PBE0-D3(BJ)//ωB97X-D3(BJ) run on dissociative electron capture by gaseous RuO₂F to give RuO₂ + F⁻ (remark: not checked against measurements) finished: thermochemical threshold at 0 K = 0.84 eV
r2SCAN-D4//ωB97X-D3(BJ) run on gas-phase dissociative ionization e⁻ + Sn(tBu)(NMe2)2 → Sn(tBu)(NMe2) + NMe2⁺ + 2 e⁻ (remark: not checked against measurements; a ground state's spin is unsure; the ion is taken intact, though it has a lower isomer) finished: thermochemical threshold at 0 K = 9.80 eV